clean m-HfO2(-111), surface O atom (bonded to 2 Hf, and to W of the adsorbate; 0.2 Å above the adsorbate-free surface's top heavy atom) beside the adsorbed product of the step WF6 → WF5* + F*, adsorbed at a surface density of 0.76 × 10¹⁴ per cm² by r2SCAN ΔSCF on r2SCAN+rVV10 geometries (remark: its lab check passed, but had no case like this; the product may have lower forms) → EB(O 1s) (adsorbate-free surface E_vac = 0, calibrated to one experimental line) 536.30 eV, ΔBE(O 1s) vs. the substrate peak 0.82 eV, initial-state component of the O 1s binding energy shift with respect to the substrate line 0.78 eV, final-state contribution to the O 1s core-level shift relative to the substrate peak 0.04 eV
amorphous SiO2 with 4.1 OH per nm², O atom (in C12H28HfO4; bonded to C and Hf, and to Si of the surface) of reacted Hf(OiPr)4 (split into C9H21HfO3 (on O) and C3H7O (on Si)), coverage 0.34 per nm² by HSE06 ΔSCF on r2SCAN+rVV10 geometries (remark: its lab check passed, but had no case like this; one small patch, and a learned potential made the glass; the surface is metastable, as it has a lower form; other products may be lower) → EB(O 1s) (adsorbate-free surface E_vac = 0, calibrated to one experimental line) 538.07 eV, ΔBE(O 1s) vs. the substrate peak -0.10 eV